Within ωB97X-D3(BJ), gaseous SO(OH)2⁻ (doublet, in loosely held pieces, anion of: sulfurous acid) is found to have a shortest sulfur–oxygen distance of 1.508 angstrom and a shortest oxygen–hydrogen distance of 0.971 angstrom.
gaseous SO(OH)⁻ (singlet, anion of: hydroxooxosulfur) was studied in ωB97X-D3(BJ), where its shortest S–O bond length (central atom to ligand) equals 1.537 angstrom, its maximum S–O distance (central atom to ligand) equals 1.736 angstrom and its O-S-O bond angle equals 107 °.
gaseous SO(OH) (name: hydroxooxosulfur) was studied in ωB97X-D3(BJ), where its shortest S–O bond length (central atom to ligand) equals 1.467 angstrom, its maximum S–O distance (central atom to ligand) equals 1.629 angstrom and its O-S-O bond angle equals 108 °.